{"compound": "Rh5Al", "space_group": "P4/mmm, tetragonal", "method": "PET-OMat-S (machine-learned potential)", "formation energy from the elements [eV/atom]": -0.28}
{"compound": "PdNb2Te5Se", "space_group": "Cm", "method": "DFT (r2SCAN)", "remark": "doubtful: it includes the strain energy of another functional's geometry", "formation energy from the elements [eV/atom]": -0.53}